Simulation summary

Compound, System, Functional, Remark, Result
"In-Ga-Zn oxide (amorphous, 1:2:1 metal atomic ratio)", "O atom (bonded to 2 In and 1 Ga; to 1 In and 2 Ga without the defect; 2.29 Å from the defect) at an O vacancy holding one H (charge +1; as H on metal; the missing O was bonded to 1 In and 2 Ga; nearest metals Ga at 1.8 Å, In at 1.9 Å, Ga at 2.2 Å, Ga at 3.6 Å and Ga at 3.7 Å)", HSE06 on r²SCAN geometries, such values missed their lab check; a learned potential made the glass; includes a lasting rearrangement of the glass, nuclear quadrupole coupling constant C_Q of ¹⁷O 5.23 MHz
InGaZnO4 in a low-density amorphous state at 5.53 g/cm³, "O atom (bonded to 3 In at 2.02 to 2.12 Å), pristine, quenched model 8", r2SCAN meta-GGA, such values missed their lab check; a learned potential made the glass, nuclear quadrupole coupling constant C_Q of ¹⁷O 5.19 MHz; η (EFG) 0.33
amorphous In-Ga-Zn oxide (In:Ga:Zn = 1:1:2), "O atom (bonded to 1 In and 2 Ga at 1.87 to 2.26 Å), defect-free, quenched sample 1", LAK on r²SCAN geometries, such values missed their lab check; a learned potential made the glass, nuclear quadrupole coupling constant C_Q of ¹⁷O -3.83 MHz
amorphous In-Ga-Zn oxide (In:Ga:Zn = 2:2:1), "O atom (bonded to 2 Ga and 1 Zn at 1.81 to 1.93 Å), defect-free, quenched sample 1", HSE06 on r²SCAN geometries, such values missed their lab check; a learned potential made the glass, nuclear quadrupole coupling constant C_Q of ¹⁷O 5.96 MHz
"In-Ga-Zn oxide (amorphous, 4:2:3 metal atomic ratio)", "O atom (bonded to 2 In and 1 Ga; 2.53 Å from the defect) at interstitial H (charge -1; as H on metal; nearest metals In at 1.8 Å, In at 2.2 Å, Zn at 2.4 Å, In at 2.5 Å and In at 3.1 Å)", r2SCAN meta-GGA, such values missed their lab check; a learned potential made the glass; usually not the lowest form at this charge, nuclear quadrupole coupling constant C_Q of ¹⁷O 5.15 MHz; η (EFG) 0.42
"In-Ga-Zn oxide (amorphous, 2:1:1 metal atomic ratio)", "O atom (bonded to 1 In, 1 Ga and 1 Zn; 2.71 Å from the defect) at an O vacancy holding one H (charge +1; as H on metal; the missing O was bonded to 2 Ga and 1 Zn; nearest metals Ga at 1.8 Å, Zn at 1.9 Å, Ga at 2.6 Å, Ga at 2.7 Å and Ga at 3.7 Å)", HSE06 on r²SCAN geometries, such values missed their lab check; a learned potential made the glass, nuclear quadrupole coupling constant C_Q of ¹⁷O 5.38 MHz
a-InGaO (In:Ga = 1:5), "O atom (bonded to 3 Ga at 1.89 to 2.02 Å), pristine, quenched model 2", r2SCAN meta-GGA, such values missed their lab check; a learned potential made the glass, nuclear quadrupole coupling constant C_Q of ¹⁷O 6.21 MHz; η (EFG) 0.49
a-InZnO (In:Zn = 1:1), "O atom (bonded to 3 In and 1 Zn; 2.66 Å from the defect) at interstitial H (charge -1; as a hydroxyl; nearest metals Zn at 2.2 Å, Zn at 2.4 Å, In at 2.6 Å, In at 2.6 Å and In at 2.7 Å)", r2SCAN meta-GGA, "such values missed their lab check; a learned potential made the glass; metals trap two of the electrons, and in HSE06 such forms are almost never as stable as charge +1; includes a lasting rearrangement of the glass", nuclear quadrupole coupling constant C_Q of ¹⁷O -1.58 MHz; η (EFG) 0.88
"In-Ga-Zn oxide (amorphous, 3:1:1 metal atomic ratio)", "O atom (bonded to 2 In, 1 Ga and 1 Zn; 2.78 Å from the defect) at interstitial H (charge -1; as a hydroxyl; nearest metals In at 2.7 Å, In at 2.7 Å, In at 3.0 Å, In at 3.3 Å and In at 3.5 Å)", LAK on r²SCAN geometries, "such values missed their lab check; a learned potential made the glass; it may ionize in a larger cell; metals trap two of the electrons, and in HSE06 such forms are almost never as stable as charge +1; the sign means little, as η is near 1", nuclear quadrupole coupling constant C_Q of ¹⁷O -2.14 MHz
"In-Ga-Zn oxide (amorphous, 5:1:6 metal atomic ratio)", "O atom (bonded to 1 In and 2 Zn; to 1 In and 3 Zn without the defect; 2.73 Å from the defect) at an O vacancy (charge +2; the missing O was bonded to 1 In, 1 Ga and 2 Zn; nearest metals In at 2.2 Å, Zn at 2.6 Å, Zn at 2.8 Å, Ga at 2.9 Å and Zn at 3.0 Å)", r2SCAN meta-GGA, such values missed their lab check; a learned potential made the glass; the structure isn't a minimum in HSE06, nuclear quadrupole coupling constant C_Q of ¹⁷O 4.84 MHz; η (EFG) 0.54
"In-Ga-Zn oxide (amorphous, 4:1:1 metal atomic ratio)", "O atom (bonded to 3 In; 3.38 Å from the defect) at interstitial H (charge -1; as H on metal; nearest metals In at 1.9 Å, In at 2.1 Å, In at 2.9 Å, In at 3.0 Å and Zn at 3.4 Å)", LAK on r²SCAN geometries, such values missed their lab check; a learned potential made the glass; usually not the lowest form at this charge, nuclear quadrupole coupling constant C_Q of ¹⁷O 3.01 MHz
amorphous Ga-Zn oxide (Ga:Zn = 2:1), "O atom (bonded to 2 Ga and 2 Zn; 2.63 Å from the defect) at an O vacancy (charge 0; the missing O was bonded to 3 Ga; nearest metals Ga at 1.6 Å, Ga at 1.7 Å, Ga at 2.4 Å, Ga at 2.8 Å and Zn at 3.1 Å)", r2SCAN meta-GGA, such values missed their lab check; a learned potential made the glass; includes a lasting rearrangement of the glass, nuclear quadrupole coupling constant C_Q of ¹⁷O 3.34 MHz; η (EFG) 0.65
a-GaZnO (Ga:Zn = 1:2), "O atom (bonded to 1 Ga and 2 Zn; 3.23 Å from the defect) at an O vacancy (charge 0; the missing O was bonded to 4 Zn; nearest metals Zn at 1.5 Å, Zn at 1.5 Å, Zn at 1.8 Å, Ga at 2.9 Å and Zn at 3.0 Å)", HSE06 on r²SCAN geometries, such values missed their lab check; a learned potential made the glass, nuclear quadrupole coupling constant C_Q of ¹⁷O 6.22 MHz
amorphous In-Ga-Zn oxide (In:Ga:Zn = 1:3:2), "O atom (bonded to 2 In and 1 Ga at 1.80 to 2.08 Å), defect-free, quenched sample 5", HSE06 on r²SCAN geometries, such values missed their lab check; a learned potential made the glass, nuclear quadrupole coupling constant C_Q of ¹⁷O 5.66 MHz
"In-Ga-Zn oxide (amorphous, 1:3:6 metal atomic ratio)", "O atom (bonded to 1 Ga and 3 Zn; 3.16 Å from the defect) at an O vacancy holding two H (charge +2; as one H on metal and a hydroxyl; the missing O was bonded to 1 Ga and 3 Zn; nearest metals Ga at 1.8 Å, Zn at 2.1 Å, Zn at 2.3 Å, Zn at 2.8 Å and Zn at 3.3 Å)", r2SCAN meta-GGA, such values missed their lab check; a learned potential made the glass; the structure isn't a minimum in HSE06, nuclear quadrupole coupling constant C_Q of ¹⁷O 3.65 MHz; η (EFG) 0.10
"In-Ga-Zn oxide (amorphous, 3:1:2 metal atomic ratio)", "O atom (bonded to 2 In, 1 Ga and 1 Zn; to 1 In, 1 Ga and 1 Zn without the defect; 2.36 Å from the defect) at interstitial H (charge +1; as a hydroxyl; nearest metals Zn at 2.5 Å, Ga at 2.5 Å, In at 2.6 Å, In at 2.8 Å and In at 2.9 Å)", r2SCAN meta-GGA, such values missed their lab check; a learned potential made the glass, nuclear quadrupole coupling constant C_Q of ¹⁷O 2.57 MHz; η (EFG) 0.41
"In-Ga-Zn oxide (amorphous, 2:1:2 metal atomic ratio)", "O atom (bonded to 2 In and 2 Zn; 3.56 Å from the defect) at interstitial H (charge -1; as a hydroxyl; nearest metals In at 2.6 Å, In at 2.6 Å, Zn at 2.7 Å, Zn at 2.8 Å and Zn at 3.0 Å)", HSE06 on r²SCAN geometries, "such values missed their lab check; a learned potential made the glass; it may ionize in a larger cell; metals trap two of the electrons, and in HSE06 such forms are almost never as stable as charge +1; includes a lasting rearrangement of the glass", nuclear quadrupole coupling constant C_Q of ¹⁷O -3.59 MHz
a-GaZnO (Ga:Zn = 1:5), "O atom (bonded to 1 Ga and 2 Zn at 1.79 to 1.96 Å), pristine, quenched model 2", r²SCAN with semicore states, such values missed their lab check; a learned potential made the glass, nuclear quadrupole coupling constant C_Q of ¹⁷O -4.58 MHz
amorphous Ga2O3, "O atom (bonded to 3 Ga; 2.85 Å from the defect) at an O vacancy (charge +2; the missing O was bonded to 3 Ga; nearest metals Ga at 2.0 Å, Ga at 2.1 Å, Ga at 2.7 Å, Ga at 3.0 Å and Ga at 3.0 Å)", HSE06 on r²SCAN geometries, such values missed their lab check; a learned potential made the glass, nuclear quadrupole coupling constant C_Q of ¹⁷O 4.20 MHz
"In-Ga-Zn oxide (amorphous, 5:1:3 metal atomic ratio)", "O atom (bonded to 3 In and 1 Zn; 3.45 Å from the defect) at interstitial H (charge -1; as H on metal; nearest metals In at 1.8 Å, Zn at 1.9 Å, In at 2.3 Å, Ga at 2.5 Å and Zn at 3.4 Å)", r2SCAN meta-GGA, "such values missed their lab check; a learned potential made the glass; usually not the lowest form at this charge; the sign means little, as η is near 1", nuclear quadrupole coupling constant C_Q of ¹⁷O -1.78 MHz; η (EFG) 1
amorphous In-Ga oxide (In:Ga = 3:1), "O atom (neighbours In at 2.10 Å (which has 6 O), In at 2.13 Å (5 O), In at 2.20 Å (6 O), In at 2.48 Å (6 O); 2.49 Å from the defect) at interstitial H (charge -1; as H on metal; nearest metals In at 1.8 Å, In at 2.0 Å, Ga at 2.8 Å, In at 3.0 Å and Ga at 3.7 Å)", HSE06 on r²SCAN geometries, such values missed their lab check; a learned potential made the glass; usually not the lowest form at this charge, nuclear quadrupole coupling constant C_Q of ¹⁷O 3.40 MHz; η (EFG) 0.66
a-InZnO (In:Zn = 1:5), "O atom (bonded to 4 Zn; 2.35 Å from the defect) at an O vacancy (charge +2; the missing O was bonded to 4 Zn; nearest metals Zn at 2.0 Å, Zn at 2.4 Å, Zn at 2.4 Å, Zn at 2.5 Å and Zn at 3.2 Å)", r2SCAN meta-GGA, "such values missed their lab check; a learned potential made the glass; includes a lasting rearrangement of the glass; the sign means little, as η is near 1", nuclear quadrupole coupling constant C_Q of ¹⁷O -2.81 MHz; η (EFG) 0.91
amorphous In-Ga-Zn oxide (In:Ga:Zn = 1:1:4), "O atom (bonded to 1 In, 1 Ga and 1 Zn; 2.80 Å from the defect) at an O vacancy holding one H (charge -1; as H on metal; the missing O was bonded to 2 Ga and 1 Zn; nearest metals Ga at 1.8 Å, Zn at 1.9 Å, Ga at 2.7 Å, Ga at 3.1 Å and Ga at 3.4 Å)", HSE06 on r²SCAN geometries, "such values missed their lab check; a learned potential made the glass; it may ionize in a larger cell; metals trap two of the electrons, and in HSE06 such forms are almost never as stable as charge +1", nuclear quadrupole coupling constant C_Q of ¹⁷O 5.58 MHz
a-GaZnO (Ga:Zn = 5:1), "O atom (bonded to 4 Ga; to 3 Ga without the defect; 3.70 Å from the defect) at an O vacancy holding one H (charge +1; as H on metal; the missing O was bonded to 3 Ga; nearest metals Ga at 1.7 Å, Ga at 1.8 Å, Ga at 2.2 Å, Ga at 3.5 Å and Ga at 3.5 Å)", r2SCAN meta-GGA, such values missed their lab check; a learned potential made the glass, nuclear quadrupole coupling constant C_Q of ¹⁷O 3.29 MHz; η (EFG) 0.28